DFT results

compound, space group, system, method, result
ZnBeS2, "P3m1, no. 156", "P substitutional on S (next to 3 Be and 1 Zn), biaxial ε∥ = -3% on (0001), doping level 1/18", DFT-PBE, length of lattice vector a 3.531 Å; lattice parameter c 6.140 Å; mean dopant–neighbour distance over the 4 closest atoms 2.170 Å; ΔV_atom/V_atom 0.402 %
Si3C, "P-4m2, no. 115", "Al substitutional on Si (next to 4 Si), Al doping level: 8.33%", DFT-r2SCAN, length of lattice vector a 3.373 Å; lattice parameter c 5.180 Å; mean dopant–neighbour distance over the 4 closest atoms 2.337 Å; ΔV_atom/V_atom 0.351 %
GaInAs2, "P3m1, no. 156", "S substitutional on As (next to 1 Ga and 3 In), 1-in-18 replacement", DFT-PBE, length of lattice vector a 4.225 Å; lattice parameter c 6.915 Å; mean dopant–neighbour distance over the 4 closest atoms 2.620 Å; ΔV_atom/V_atom 0.018 %
NiFeSi4, "R-3m, no. 166", -, DFT-PBE, length of lattice vector a 3.816 Å; lattice parameter c 18.79 Å; crystallographic density Dx 4.769 g cm⁻³; average distance from each atom to its closest neighbor 2.323 Å; shortest nearest-neighbor distance 2.310 Å
Hf2Se3S, "Cm, no. 8", -, PBE+D3(BJ), length of lattice vector a 13.61 Å; lattice parameter b 3.691 Å; lattice parameter c 6.380 Å; crystallographic density Dx 7.346 g cm⁻³; average distance from each atom to its closest neighbor 2.603 Å; cell angle beta (conventional cell) 117.9 degrees
AlGaAsSb, "Pmm2, no. 25", "Cd substitutional on Ga, 1-in-8 replacement", DFT-r2SCAN, length of lattice vector a 4.184 Å; lattice parameter b 4.204 Å; lattice parameter c 5.953 Å; mean dopant–neighbour distance over the 4 closest atoms 2.694 Å; ΔV_atom/V_atom 0.997 %
NbMoS3Se, P3m1, "Cl substituting for S (site 2 of 6), 16.7% Cl", r2SCAN+D3(BJ), length of lattice vector a 3.282 Å; lattice parameter c 24.89 Å; mean dopant–neighbour distance over the 3 closest atoms 2.566 Å; ΔV_atom/V_atom 0.672 %
Hf2ZrTi2S10, C2, -, PBE+D3(BJ), length of lattice vector a 6.100 Å; lattice parameter b 17.60 Å; lattice parameter c 5.653 Å; crystallographic density Dx 4.730 g cm⁻³; average distance from each atom to its closest neighbor 2.458 Å; cell angle beta (conventional cell) 90.06 degrees
Sr2OS, "R-3m, no. 166", -, DFT-PBEsol, length of lattice vector a 3.906 Å; lattice parameter c 19.45 Å; crystallographic density Dx 4.330 g cm⁻³; average distance from each atom to its closest neighbor 2.721 Å; shortest nearest-neighbor distance 2.661 Å
Al7Ni, "I4/mmm, no. 139", -, DFT-PBEsol, length of lattice vector a 3.921 Å; lattice parameter c 15.57 Å
TlNi2S2, -, "(101)-oriented film, thickness ≈ 7 Å", DFT-PBEsol, length of lattice vector a 3.718 Å; lattice parameter b 13.08 Å; average distance from each atom to its closest neighbor 2.297 Å; separation of the outermost nuclei along the surface normal 6.258 Å
Pt2SSe3, "P-3m1, no. 164", -, PBE+D3(BJ), length of lattice vector a 3.724 Å; lattice parameter c 19.11 Å
CdHgSe2, R3m, -, DFT-PBE, length of lattice vector a 4.408 Å; lattice parameter c 21.54 Å
Al5Ga3N8, "P3m1, no. 156", "C substitutional on N (site 6 of 8), C doping level: 4.17%", DFT-PBEsol, length of lattice vector a 3.145 Å; lattice parameter c 20.34 Å; mean dopant–neighbour distance over the 4 closest atoms 1.960 Å; ΔV_atom/V_atom 0.781 %
Mo3Si, "Fm-3m, no. 225", "Ga substitutional on Si, 1-in-8 replacement", DFT-r2SCAN, length of lattice vector a 6.189 Å; mean dopant–neighbour distance over the 8 closest atoms 2.705 Å; ΔV_atom/V_atom 0.562 %
Ni3CoSi8, "Cmmm, no. 65", -, DFT-PBEsol, length of lattice vector a 7.574 Å; lattice parameter b 10.70 Å; lattice parameter c 3.785 Å